Computed values

Electrons in the conduction band of tetragonal Ba2MgF6 (I4/mmm, no. 139) was studied in HSE06 with spin–orbit coupling, where its thermoelectric power (TEP) at 900 K with doping of 1e+18 per cubic centimetre equals -605 uV/K, its thermoelectric power (TEP) at 900 K with doping of 1e+19 per cubic centimetre equals -408 uV/K, its thermoelectric power (TEP) at 900 K with doping of 1e+20 per cubic centimetre equals -222 uV/K and its thermoelectric power (TEP) at 900 K with doping of 1e+21 per cubic centimetre equals -83 uV/K. Within HSE06 with spin–orbit coupling, holes in monoclinic Bi2ZnF8 (C2/m, no. 12) is found to have a thermoelectric power (TEP) at 900 K with doping of 1e+18 per cubic centimetre of 767 uV/K, a thermoelectric power (TEP) at 900 K with doping of 1e+19 per cubic centimetre of 569 uV/K, a thermoelectric power (TEP) at 900 K with doping of 1e+20 per cubic centimetre of 371 uV/K and a thermoelectric power (TEP) at 900 K with doping of 1e+21 per cubic centimetre of 177 uV/K. Within r2SCAN with spin–orbit coupling, holes in monoclinic TaSe3 (P21/m, no. 11) (remark: The undoped crystal's own electrons and holes change the coefficient by 10 μV/K or more up to 10²⁰ per cm³ at 300 K, up to 10²¹ at 600 K and up to 10²¹ at 900 K, and the second set's often at heavier doping and lower temperature too. Those values hang on the overlap, and on giving electrons and holes the same relaxation time. r2SCAN can close a real gap. HSE06 gives these bands no gap) is found to have a thermoelectric power (TEP) at 900 K with doping of 1e+18 per cubic centimetre of 17 uV/K and a thermoelectric power (TEP) at 900 K with doping of 1e+19 per cubic centimetre of 18 uV/K. Within r2SCAN with spin–orbit coupling, electrons in the conduction band of monoclinic TaVO5 (P21/c, no. 14) is found to have a thermoelectric power (TEP) at 900 K with doping of 1e+21 per cubic centimetre of -89 uV/K. Within HSE06 with spin–orbit coupling, electrons in the conduction band of rhombohedral InSbTe2 (R3m, no. 160) is found to have a thermoelectric power (TEP) at 900 K with doping of 1e+18 per cubic centimetre of 2 uV/K and a thermoelectric power (TEP) at 900 K with doping of 1e+19 per cubic centimetre of -8 uV/K. Holes in cubic Yb4Mg4Fe3H22 (P-43m, no. 215) was studied in HSE06 with spin–orbit coupling (remark: The holes are so heavy that they may hop rather than move in bands, which the calculation assumes), where its thermoelectric power (TEP) at 900 K with doping of 1e+19 per cubic centimetre equals -802 uV/K and its thermoelectric power (TEP) at 900 K with doping of 1e+20 per cubic centimetre equals 475 uV/K. Within HSE06 hybrid DFT, holes in magnetoplumbite-type SrGa12O19 is found to have a thermoelectric power (TEP) at 900 K with doping of 1e+18 per cubic centimetre of 785 uV/K, a thermoelectric power (TEP) at 900 K with doping of 1e+19 per cubic centimetre of 587 uV/K, a thermoelectric power (TEP) at 900 K with doping of 1e+20 per cubic centimetre of 389 uV/K and a thermoelectric power (TEP) at 900 K with doping of 1e+21 per cubic centimetre of 193 uV/K. Electrons in the conduction band of orthorhombic CsCuZrSe3 (Cmcm, no. 63) was studied in r2SCAN with spin–orbit coupling (remark: The undoped crystal's own electrons and holes change the coefficient by 10 μV/K or more up to 10¹⁹ per cm³ at 600 K and up to 10²⁰ at 900 K, and the second set's often at heavier doping and lower temperature too. Those values hang on the gap, and on giving electrons and holes the same relaxation time. r2SCAN usually makes a gap too narrow. HSE06 gives these bands a gap of 0.95 eV), where its thermoelectric power (TEP) at 900 K with doping of 1e+18 per cubic centimetre equals -10 uV/K.